Simulation summary

| Crystal | System | Method | Result |
|---|---|---|---|
| 6-atom Nb cluster on clean beta-phase Mo2N(001) | lowest in energy among the heaped or upright isomers | PBEsol | min. d(Nb–Nb), intracluster 2.50 Å; nearest-neighbor distance to a surface N atom 2.05 Å; net atomic charge summed over the cluster, Bader method 1.82 e; m_s of the cluster (Hirshfeld, net) 0.0 Bohr magnetons; adhesion energy relative to the free cluster frozen in its supported geometry (positive = bound) 19.98 eV |
| 2-atom Nb cluster on Ru(0001) covered by a full monolayer of H in fcc hollow sites | minimum-energy surface-parallel geometry | r²SCAN+rVV10 | min. d(Nb–Nb), intracluster 2.89 Å; nearest-neighbor distance to a surface H atom 2.05 Å; net atomic charge summed over the cluster, Bader method 1.80 e; m_s of the cluster (Hirshfeld, net) 0.0 Bohr magnetons; adhesion energy relative to the free cluster frozen in its supported geometry (positive = bound) 8.31 eV |